amorphous indium-zinc oxide (1:2 In:Zn), O atom (bonded to 2 In and 2 Zn at 1.96 to 2.20 Å), pristine, quenched model 3; DFT-r2SCAN (remark: such values missed their lab check; a learned potential made the glass); quadrupole coupling C_Q of ¹⁷O: 2.55 MHz; field-gradient asymmetry η: 0.69
non-crystalline Al3O3N, one Ne atom, at one cell's bottleneck, in a ring of 5 Al, 1 N and 4 O atoms, centred 1.8 Å from the nearest atom of the undisturbed glass, closest contact Ne to O 2.22 Å; transition-state theory on r²SCAN+rVV10 (remark: not checked against measurements; a learned potential made the glass; bonds of the glass change; uncertain by an order of magnitude or more; a real film may be far more permeable); log10 of the permeability in mol/(m s Pa) (that cell's, dilute gas, 25 °C): -50.9; log10 of the permeability in mol/(m s Pa) (that cell's, dilute gas, 200 °C): -37.3; log10 of the permeability in mol/(m s Pa) (that cell's, dilute gas, 400 °C): -30.4
HOCl + GeH(GeH3)3 → HCl + GeH(GeH3)2(OGeH3) (in water), undissociated solutes at 1 mol L⁻¹ in pure water, no explicit solvent molecules; DLPNO-CCSD(T)/CBS//B3LYP-D4 plus ωB97M-V/SMD solvation (remark: checked against only a few measurements); Gibbs energy of reaction at 25 °C: -250.3 kJ/mol
bare GaSb(110) surface, recoil ejection of Ga from the surface, PKA: Ga with 3 Ga–Sb bonds to the surface, depth from topmost atom: 0.77 Å, direction: outward normal, cell: 1.58 nm², temperature: 0 K; r²SCAN molecular dynamics (remark: not checked against measurements); outward kinetic energy left to the Ga once it has escaped (estimated after a recoil of 5.505 eV): 0.28 eV; outward kinetic energy left to the Ga once it has escaped (estimated after a recoil of 7.112 eV): 1.94 eV